Computed values

DFT (PBEsol) gives a neutral Mg vacancy (14-fold site) in CaMg8Al4 in C2/m (26-atom cell) an electronic density of states near the Fermi level (within about 0.4 eV) of 0.420 states/eV per atom.
r2SCAN meta-GGA predicts that Co3 In7 in Im3̄m has an electronic density of states near the Fermi level (within about 0.4 eV) of 0.544 states/eV per atom, a spin polarisation near the Fermi level of -58.52 % and a maximum site-projected spin moment of 1.316 Bohr magnetons.
DFT (PBEsol) predicts that cobalt incorporated on the palladium sublattice (site 1 of 4) in Au2 Pd9 Zn1 in P4/mmm (1 in 18) has an electronic density of states near the Fermi level (within about 0.4 eV) of 1.062 states/eV per atom, a spin polarisation near the Fermi level of -12.88 %, a total magnetic moment per cell of 3.251 Bohr magnetons and a maximum site-projected spin moment of 2.024 Bohr magnetons.
r2SCAN meta-GGA predicts that Ga substituting for Ni in hcp Ni in P63/mmc (1 in 36) has an electronic density of states near the Fermi level (within about 0.4 eV) of 1.375 states/eV per atom, a spin polarisation near the Fermi level of -75.59 %, a total magnetic moment per cell of 22.55 Bohr magnetons and a maximum site-projected spin moment of 0.742 Bohr magnetons.
DFT (PBEsol) gives Ag3 Ba3 Mg1 in P1̄ an electronic density of states near the Fermi level (within about 0.4 eV) of 0.692 states/eV per atom.
MS-PBEl predicts that Hf substituting for Sr (site 1 of 2) in Sr3SbO6 in R-3 (1 in 12) has an electronic density of states near the Fermi level (within about 0.4 eV) of 0.588 states/eV per atom.
SG4 predicts that Sc2CuC2 in C2/m has an electronic density of states near the Fermi level (within about 0.4 eV) of 0.485 states/eV per atom.
TPSS gives Ir1 Pt4 Rh5 in P4/mmm an electronic density of states near the Fermi level (within about 0.4 eV) of 1.495 states/eV per atom.